Computed values

Crystal	Symmetry	System	Method	Remark	Result
L12 Au3Cu	-	[110], [001] shear strain component = +2.4%	DFT-PBEsol	without LO-TO splitting	highest Γ-point phonon frequency 171 cm-1
ordered Ti0.75Zr0.25C	P-6m2	-	rVV10	-	volume 11.1 Å^3/atom
Y2VCu3	R-3m	-	DFT-PBEsol	-	net magnetic moment μ 0.47 μ_B/atom
Ti4Cu3Hg	I4/mmm	-	DFT-PBEsol	-	incompressibility 136 GPa
AgTaO3	R-3	-	HLE17	-	calculated Eg 3.62 eV
Sr3Al2As4	C2/c	-	DFT-r2SCAN	-	volume 27.0 Å^3/atom
Au2Se	P-3m1	-	HSE03	-	volume 20.2 Å^3/atom
TiMo3S6Te2	P3m1	-	HSE06+D3(BJ)	without LO-TO splitting	highest Γ-point phonon frequency 480 cm-1
ZrSi7	Fm-3m	-	HSEsol	-	calculated Eg 0.00 eV
Au3Pd2	I4/mmm	-	DFT-r2SCAN	-	volume 16.4 Å^3/atom
NaBaAgVSe4	I-4	-	DFT-r2SCAN	-	calculated density 4.795 g/cm³; mean nearest-neighbour distance 2.591 Å; lattice parameter a 7.309 Å; unit cell dimension c 8.234 Å; mean distance d_avg of the 4 nearest atoms from the V site 2.354 Å
B27 TiSi	-	[100], [010] shear strain component = +3.38%	DFT-r2SCAN	-	mean nearest-neighbour distance 2.456 Å; minimum distance from Si to its nearest neighbors 2.380 Å; first-shell Si bond distance (max.) 2.753 Å
Mg2Zn2S3Te	R3m	+1.5% biaxial strain in (0001), no Poisson relaxation	DFT-r2SCAN	-	softest optical mode frequency at q = 0 (negative if unstable) 36.95 cm-1
AlWO4	Cmmm	-	DFT-PBEsol	-	ΔHf -2.54 eV atom⁻¹
Na2LiAg3C6	R32	+1.5% [11-20] uniaxial strain	TASK	-	calculated Eg (direct) 3.397 eV
CuRh2	P-3m1	at the lattice parameters of IrRh2	SCAN	-	DOS near EF (about ±0.2 eV) 1.148 states/eV per atom; Fermi velocity averaged over the Fermi surface 3.848 10⁵ m/s
MgSc3FeCo	I4/mmm	-	optB88-vdW	doubtful: it includes the strain energy of another functional's geometry	ΔHf -0.27 eV atom⁻¹
ordered PtS1.75Te0.25	R3m	-	DFT-PBEsol	-	C33 99.75 GPa; C44 23.81 GPa; Poisson's ratio (Hill) 0.293; isotropic aggregate VP 3.424 km/s; polycrystalline shear wave velocity 1.854 km/s; Debye temperature from elastic constants 221.6 K
Ag3CuCl4	I-42m	+1.2% equibiaxial strain in (100)	MACE-MPA-0 (machine-learned potential)	-	elastic strain energy 0.311 meV/atom; average in-plane stress (tensile positive) 0.167 GPa
AgHg2BSe4	I-4	+1.6% biaxial strain in (001), no Poisson relaxation	DFT-PBEsol	-	softest optical mode frequency at q = 0 (negative if unstable) 20.92 cm-1
Bi3GaSe6	R3m	-	HSE06+D3(BJ)	-	average electron effective mass 0.20 m0
MoRhCu	Imm2	-	PET-OMat-S (machine-learned potential)	-	softest optical mode frequency at q = 0 (negative if unstable) 140.9 cm-1
Al4InP3Se3	Pmm2	-	r2SCAN+D3(BJ)-ATM	-	average electron effective mass 0.37 m0
Sc3Te2Se	P-3m1	-	sX-LDA	-	calculated Eg 0.00 eV
Mg3PtAl3Si2	P-62m	-	DFT-HSE06	-	DOS near EF (about ±0.2 eV) 0.201 states/eV per atom
Rb2RuO2Cl4	I4/mmm	-	DFT-r2SCAN	-	volume 25.9 Å^3/atom
Hf2CuPd	Fm-3m	-	DFT (LDA)	-	softest optical mode frequency at q = 0 (negative if unstable) 98.28 cm-1
CdGa4Sb4Se	R3m	-	DFT-HSE06	-	calculated Eg 0.71 eV
TaHfRu6	P4/mmm	-	DFT-r2SCAN	-	DOS near EF (about ±0.2 eV) 1.141 states/eV per atom
AgNiP	F-43m	-	OFR2	-	DOS near EF (about ±0.2 eV) 0.664 states/eV per atom; Fermi velocity averaged over the Fermi surface 5.840 10⁵ m/s
KLi5H4At2	C222	-	DFT-PBEsol	-	calculated Eg (direct) 3.251 eV
Na3TeF	Pm-3m	-2.4% equibiaxial strain in (001)	HSE12+SOC	without LO-TO splitting	highest Γ-point phonon frequency 278 cm-1